{"compound": "Cd3BeS4", "space_group": "I-42m", "method": "r2SCAN meta-GGA", "net magnetic moment [μB/atom]": 0.00}
{"compound": "La3N2", "space_group": "P-3m1", "method": "r2SCAN+D4", "remark": "the magnetic order is undecided", "net magnetic moment [μB/atom]": 0.14}
{"compound": "HfMoSb4", "space_group": "Cm", "method": "r2SCANh", "net magnetic moment [μB/atom]": 0.00}
{"compound": "BaPd3Tl2", "space_group": "P6mm", "method": "r2SCAN meta-GGA", "net magnetic moment [μB/atom]": 0.00}